First-principles data

Calculations on an O atom (bonded to 2 In and 2 Ga; 2.98 Å from the defect) at interstitial H (charge +1; as a hydroxyl; nearest metals Ga at 2.5 Å, Ga at 2.5 Å, In at 2.7 Å, In at 2.7 Å and In at 3.0 Å) in amorphous InGaZnO4 quenched at 3 K/ps with DFT (r2SCAN) (remark: such values missed their lab check; a learned potential made the glass; the sign means little, as η is near 1) yield a ¹⁷O QCC (C_Q) of 2.36 MHz and an asymmetry η_Q of the quadrupole coupling tensor of 0.93.